First-principles data

When La1 Nd2 O12 Ta3 (Cmc2₁) is calculated with r²SCAN (remark: 4f moments left out), the net magnetic moment μ is 0.00 μB/atom.

We ran r²SCAN on TlCl (Cmcm) and found that its net magnetic moment μ is 0.00 μB/atom.

When InNbMo2S6 (P-62m) is calculated with r2SCAN+rVV10, the net magnetic moment μ is 0.00 μB/atom.

When Li3MnH6 (P21/c) is calculated with r²SCAN, the net magnetic moment μ is 0.20 μB/atom.

We ran r²SCAN on KIO3 (R3c) and found that its net magnetic moment μ is 0.00 μB/atom.

We ran r2SCAN+rVV10 on RbLi2I3 (P-4m2) and found that its net magnetic moment μ is 0.00 μB/atom.

When PH3Cl2 (R-3m) is calculated with r2SCAN+D4, the net magnetic moment μ is 0.00 μB/atom.

When B1 Be1 Y1 (P6₃/mmc) is calculated with r²SCAN, the net magnetic moment μ is 0.09 μB/atom.

We ran GGA-PBE on CsCoBr3 (P63/mmc) and found that its net magnetic moment μ is 0.00 μB/atom.

When triclinic IrTe2 (P-1) is calculated with r2SCAN+rVV10, the net magnetic moment μ is 0.00 μB/atom.

When calcium dibromide (C2/c) is calculated with r²SCAN, the net magnetic moment μ is 0.00 μB/atom.

When Ba1 Hg1 Pb1 (P6₃/mmc) is calculated with r²SCAN, the net magnetic moment μ is 0.00 μB/atom.